{"compound": "a single Co adatom on two layers of pseudomorphic Cu on Ir(111)", "method": "r2SCAN+rVV10", "remark": "not checked against measurements; the added element's arrangement is assumed", "lowest hopping diffusion barrier [eV]": 0.058, "exchange-mechanism migration barrier of the adatom at the surface [eV]": 0.319}
{"compound": "one adsorbed P atom on an Ag(100) substrate", "method": "RPBE", "remark": "the same calculation in r2SCAN+rVV10 missed its lab check on barriers", "lowest hopping diffusion barrier [eV]": 0.966}
{"compound": "isolated Ta adatom on Cu(100) under 1.5% biaxial tensile strain", "method": "GGA-PBEsol", "remark": "not checked against measurements; functionals disagree on its spin", "lowest hopping diffusion barrier [eV]": 0.810, "exchange-mechanism migration barrier of the adatom at the surface [eV]": 0.357}
{"compound": "isolated Al adatom on Ta(110) under 1.5% biaxial tensile strain", "method": "r2SCAN+rVV10", "remark": "not checked against measurements", "lowest hopping diffusion barrier [eV]": 0.472}
{"compound": "one adsorbed H atom on an Mo(211) substrate", "method": "GGA-PBEsol", "remark": "the same calculation in r2SCAN+rVV10 missed its lab check on barriers", "lowest hopping diffusion barrier [eV]": 0.326, "adatom migration barrier for hopping in the second most favourable direction [eV]": 0.400}
{"compound": "a single Ni adatom on monolayer 1T-SnS2", "method": "HSE06//r2SCAN+rVV10", "remark": "the same calculation in r2SCAN+rVV10 missed its lab check on barriers; the program warned about an electronic state; may depend on the cell and k-mesh; assumes that the spin changes freely along the path", "lowest hopping diffusion barrier [eV]": 1.169}
{"compound": "one adsorbed Hf atom on an Pt(100) substrate", "method": "RPBE", "remark": "the same calculation in r2SCAN+rVV10 missed its lab check on barriers", "lowest hopping diffusion barrier [eV]": 1.536, "exchange-mechanism migration barrier of the adatom at the surface [eV]": 0.451}
{"compound": "single Co atom adsorbed on the Ru(0001) surface at 1/4 ML N coverage", "method": "RPBE", "remark": "not checked against measurements; the added element's arrangement is assumed", "lowest hopping diffusion barrier [eV]": 0.392}
{"compound": "a single Pt adatom on Si(111), with one Cl on each top Si atom", "method": "GGA-PBEsol", "remark": "the same calculation in r2SCAN+rVV10 missed its lab check on barriers; the adatom is metastable, as it's lower once it enters or rearranges the surface; it may sink or react before it hops; it lies within the top layers, so is no ordinary adatom; the saddle lies beneath the surface", "lowest hopping diffusion barrier [eV]": 0.254}
{"compound": "one adsorbed C atom on an Au(100) substrate", "method": "r2SCAN+rVV10", "remark": "this method missed its lab check on barriers", "lowest hopping diffusion barrier [eV]": 0.607}
{"compound": "one adsorbed Y atom on an Al(111) substrate", "method": "RPBE", "remark": "the same calculation in r2SCAN+rVV10 missed its lab check on barriers", "lowest hopping diffusion barrier [eV]": 0.124}